Calculated properties

| Formula | System | Theory | Remark | Result |
|---|---|---|---|---|
| gaseous Se(SiH3)2⁻ | doublet, anion of: bis(silyl)selenium | ωB97X-D3(BJ) | the ion is at best metastable | Se Hirshfeld charge -0.42 e; least positive Hirshfeld charge on one silyl ligand -0.38 e; most positive Hirshfeld charge on one silyl ligand -0.20 e; Hirshfeld spin density on Se 0.28; lowest Hirshfeld spin population on one silyl ligand 0.06; highest Hirshfeld spin population on one silyl ligand 0.66 |
| gaseous H2Se | name: hydrogen selenide | ωB97X-D3(BJ) | - | Se Hirshfeld charge -0.09 e; Hirshfeld (stockholder) charge of each H atom 0.04 e |
| gaseous SeBr⁺ | triplet, cation of: selenium monobromide | ωB97X-D3(BJ) | - | Se Hirshfeld charge 0.62 e; Br Hirshfeld charge 0.38 e; Hirshfeld spin density on Se 1.52; Hirshfeld spin density on Br 0.48 |
| gaseous SeCl(NCO)⁻ | doublet, anion of: chloro(isocyanato)selenium | ωB97X-D3(BJ) | - | Se Hirshfeld charge -0.04 e; Cl Hirshfeld charge -0.48 e; Hirshfeld charge on the isocyanato ligand -0.47 e; Hirshfeld spin density on Se 0.73; Hirshfeld spin density on Cl 0.14; Hirshfeld spin population on the isocyanato ligand 0.13 |
| gaseous SeH(NHMe) | name: hydrido(methylamido)selenium | ωB97X-D3(BJ) | - | Se Hirshfeld charge 0.03 e; Hirshfeld atomic charge of the terminal H on the Se centre 0.02 e; Hirshfeld charge on the methylamido ligand -0.05 e |
| gaseous SeOF3⁺ | singlet, cation of: trifluorooxoselenium | ωB97X-D3(BJ) | - | Se Hirshfeld charge 1.02 e; O Hirshfeld charge -0.11 e; Hirshfeld (stockholder) charge of each F atom 0.03 e |
| gaseous Se(SiMe3)⁻ | singlet, anion of: (trimethylsilyl)selenium | ωB97X-D3(BJ) | - | Se Hirshfeld charge -0.66 e; Hirshfeld charge on the trimethylsilyl ligand -0.34 e |
| gaseous SeO2(OH)2⁺ | doublet, cation of: dihydroxodioxoselenium | ωB97X-D3(BJ) | - | Se Hirshfeld charge 0.88 e; lowest Hirshfeld charge on a terminal O atom bonded to the central Se -0.19 e; highest Hirshfeld atomic charge of a terminal oxygen bound to the central selenium 0.03 e; Hirshfeld group charge of each hydroxido ligand 0.15 e; Hirshfeld spin density on Se 0.03; lowest Hirshfeld spin population among terminal O ligands on the Se center 0.10 |
| gaseous SeOF⁺ | singlet, cation of: fluorooxoselenium | ωB97X-D3(BJ) | - | Se Hirshfeld charge 1.06 e; O Hirshfeld charge -0.05 e; F Hirshfeld charge -0.01 e |
| gaseous SeI3⁻ | singlet, anion of: selenium triiodide | ωB97X-D3(BJ) | - | Se Hirshfeld charge -0.01 e; least positive Hirshfeld partial charge among the iodine atoms -0.44 e; highest Hirshfeld charge on any I atom -0.11 e |
| gaseous SeO2(OH)⁻ | singlet, anion of: hydroxodioxoselenium | ωB97X-D3(BJ) | - | Se Hirshfeld charge 0.32 e; lowest Hirshfeld charge on a terminal O atom bonded to the central Se -0.54 e; highest Hirshfeld atomic charge of a terminal oxygen bound to the central selenium -0.53 e; q_Hirshfeld(OH) -0.26 e |
| gaseous SeOCl2 | name: dichlorooxoselenium | ωB97X-D3(BJ) | - | Se Hirshfeld charge 0.53 e; O Hirshfeld charge -0.33 e; Hirshfeld (stockholder) charge of each Cl atom -0.10 e |
| gaseous Se(SiMe3)2⁺ | doublet, cation of: bis(trimethylsilyl)selenium | ωB97X-D3(BJ) | - | Se Hirshfeld charge 0.21 e; Hirshfeld charge on each trimethylsilyl ligand 0.39 e; Hirshfeld spin density on Se 0.86; Hirshfeld spin population on each trimethylsilyl ligand 0.07 |
| gaseous Se(tBu)Cl⁻ | doublet, anion of: (tert-butyl)chloroselenium | ωB97X-D3(BJ) | - | Se Hirshfeld charge -0.17 e; Hirshfeld partial charge of the t-Bu group -0.26 e; Cl Hirshfeld charge -0.57 e; Hirshfeld spin density on Se 0.68; Hirshfeld spin population on the tert-butyl ligand 0.06; Hirshfeld spin density on Cl 0.26 |
| gaseous Se(SH)2⁻ | doublet, anion of: bis(sulfanyl)selenium | ωB97X-D3(BJ) | - | Se Hirshfeld charge -0.27 e; Hirshfeld partial charge on each hydrosulfide ligand -0.36 e; Hirshfeld spin density on Se 0.52; Hirshfeld spin population on each sulfanyl ligand 0.24 |